Calculated properties

Compound & Symmetry & Case & Functional & Remark & Result \\
\hline
monoclinic (P21/c) Hf0.5Zr0.5O2 with Al on 6.25% of the cation sites and F on 3.12% of the anion sites & - & stress-free, one quasi-random Hf15Zr15Al2O62F2 cell & r²SCAN+rVV10 & - & mean static permittivity (at fixed strain) 18.1; lowest principal static permittivity (at fixed strain) 15.1; middle principal static permittivity (at fixed strain) 19.3; highest principal static permittivity (at fixed strain) 19.9 \\
a free-standing (100) film of 8 cation layers cut from tetragonal (P42/nmc) Hf0.5Zr0.5O2 & - & indexed on a 3.6 × 3.6 × 5.2 Å cell, Hf and Zr in alternate planes, with 3 × (O added as a peroxide) on each face per 37 Å² cell & one-shot HSE06 on r²SCAN+rVV10 orbitals and geometries & not checked against measurements & energy of the crystal that it was cut from relative to the bulk monoclinic (P21/c) phase 125.5 meV per cation \\
gaseous PtCpMe3 & - & name: (cyclopentadienyl)trimethylplatinum & binary-encounter-Bethe (BEB) theory on G0W0 levels//ωB97X-D3(BJ) & not checked against measurements & total electron-impact ionization cross section at 10 eV 0.819 Å²; total electron-impact ionization cross section at 12 eV 2.36 Å²; total electron-impact ionization cross section at 15 eV 5.87 Å²; total electron-impact ionization cross section at 20 eV 12.5 Å²; total electron-impact ionization cross section at 30 eV 21.8 Å²; total electron-impact ionization cross section at 50 eV 28.9 Å² \\
Cl–H bond cleavage (HCl* → Cl* + H*) on the F-covered (12.1 atoms/nm²) Si termination of tetragonal WSi$_2$(112) & - & A = 1.24 nm² & RPBE//rev-vdW-DF2 & the surface itself rearranges; the layer rearranges into a higher form than its reference, and a lower one may exist; the layer has a lower arrangement that the search missed; the search may have missed a lower arrangement of the layer; may include a further rebuilding of the surface; the saddle is mainly another motion than the bond's breaking & reverse activation barrier from the separately adsorbed products 1.81 eV \\
the reaction CH3NCH2CH(CH3)O* → CH3CHCH2NCH3* + O* on Al/Cu-terminated θ-CuAl2(101) & - & - & rev-vdW-DF2 & this method missed its lab check & activation barrier from the adsorbed reactant 0.90 eV \\
missing O atom near the interface of a GeO$_2$ film on Ge(001) & - & 0.4 Å deep in a-GeO$_2$, measured from interface 1 & TASK & one site in one model; a metastable level in HSE06; the same calculation in HSE06 missed its lab check & transition level above valence band of Ge (-1/-2) 0.58 eV \\
CdTe & F$\bar{4}$3m & sodium interstitial at the Cd-core 30-degree Shockley partial, Burgers vector 1/6⟨112⟩, line along ⟨110⟩, glide plane (111), core structure: glide set, unreconstructed, one defect per 18.5 Å of line & DFT-r2SCAN & this method missed its lab check in Si; includes the potential of a charged line, which depends on the cell & binding energy to the dislocation (positive if they attract, Fermi level 0.36 eV above the valence band) -0.10 eV; binding energy to the dislocation (positive if they attract, Fermi level 1.12 eV above the valence band) 0.43 eV \\
N* on Ru(10$\bar{1}$1) & - & most favorable site, 1.5 N atoms nm⁻² & r²SCAN+rVV10 on rescaled rev-vdW-DF2 geometries & the same calculation in rev-vdW-DF2 missed its lab check on pure metals & adsorption energy (N taken from gaseous NH3 minus 3/2 H2, negative if exothermic) -0.30 eV \\
hydroxylated bixbyite In$_2$O$_3$(111) with 3.4 bridging OH/nm² & - & reaction O-H* + O-In(acac)2* → (O)2In(acac)* + Hacac (later ligand exchange; following O-H* + In(acac)3 → O-In(acac)2* + Hacac; the grafted In is bonded to one O and one OH of the surface), surface supercell of 1.78 nm² & r²SCAN+rVV10 & not checked against measurements; may be largely strain & reaction energy (to the separated products) 2.57 eV; reaction energy (to the adsorbed products, before desorption) 1.49 eV; desorption energy of the gaseous product 1.08 eV \\
bare diamond(100), with symmetric dimers (2×1) & - & etch step XeF2(g) → F (on 1 C) + XeF (on 1 C) (XeF2 breaking its Xe-F bond), 1.01 nm² cell & rev-vdW-DF2//r²SCAN+rVV10 & not checked against measurements; its electronic state is in doubt; r2SCAN+rVV10's magnetism here may be an artefact & activation barrier (from the adsorbed state) 0.05 eV; transition-state energy (relative to the separated reactants) -0.28 eV; reverse barrier 1.95 eV; overall barrier (largest rise from any state to a later one) 0.05 eV \\
alpha-Al$_2$O$_3$ & - & complex of Si at the Al position and Ca at the Al position (SiAl–CaAl), charge +1, spin 1/2, about C1 symmetry, nucleus: O with 4 Al at 1.84 to 1.98 Å, 2.8 Å from the atom with the most spin & DFT-HSE06 & - & isotropic ¹⁷O hyperfine coupling a -3.40 MHz; axial ¹⁷O hyperfine coupling b (A∥ = a + 2b) -4.18 MHz; quadrupole coupling eQVzz/h of ¹⁷O 2.23 MHz; field-gradient asymmetry η 0.60; net spin on the atom (in its Voronoi cell) 0.022 electrons; net s spin on the atom (in its PAW sphere) 0.001 electrons \\
[SiO(C$_6$H$_5$O)(OH)$_2$]- in aqueous media & - & tetrahedral, singlet, ligand bound by 1 phenolic O; ligand, in any protonation state: phenolate & B3LYP-D4/C-PCM with no outer waters & - & highest harmonic wavenumber 3819 cm-1 \\
LiF & Fm$\bar{3}$m & decohesion between adjacent (111) planes, cleavage between adjacent Li and F planes spaced 1.15 Å apart & DFT-r2SCAN & on a k-mesh that may miss the band edges & calculated band gap (at a rigid opening of 1.1 Å) 3.38 eV; calculated band gap (at a rigid opening of 1.4 Å) 1.64 eV; calculated band gap (at a rigid opening of 1.9 Å) 0.00 eV; calculated band gap (at a rigid opening of 2.6 Å) 0.00 eV; calculated band gap (at a rigid opening of 3.6 Å) 0.00 eV \\
4H-SiC & P6$_3$mc & complex of the O interstitial and a Si vacancy (O$_\text{i}$–V$_\text{Si}$), hexagonal Si site, spin moment 1 μB in charge state +1 and 0 μB in charge state 0 & HISS & the same atoms are lower as another defect; the spin is unsure; may be a broken-symmetry spin state; the carrier changes its orbital on the way; from an extrapolated curve; such barriers missed their lab check, and real ones can be far lower & classical capture barrier from the configuration-coordinate curves (electron capture at charge +1) 0.46 eV; classical capture barrier from the configuration-coordinate curves (hole capture at charge 0) 0.03 eV \\
SiO$_2$(101) (α-cristobalite, 4.9 single silanols/nm²) & - & band of the Si-O stretch of OH bonded to In and Si (one mode per cell) at the reacting site after the step O-H* + InMe3 → O-InMe2* + CH4, simulation cell of 1.6 nm² & rev-vdW-DF2 & not checked against measurements; the product may have lower forms & infrared intensity (per cell, field normal to the surface) 56 km/mol \\
HfSiO$_4$ & I4$_1$/amd & Rh at the Si position (RhSi), Δμ$_i$ = 0 for all elements, relative to the elemental phases & DFT-HSE06 & a hybrid suits this metal reservoir poorly; not checked against measurements & most stable charge with Fermi level in mid gap -1 e; formation energy with Fermi level at valence band top (charge +2) 7.35 eV; formation energy with Fermi level at valence band top (charge +1) 7.87 eV; formation energy with Fermi level at valence band top (charge 0) 9.58 eV; formation energy with Fermi level at valence band top (charge -1) 12.85 eV; formation energy with Fermi level at valence band top (charge -2) 17.17 eV \\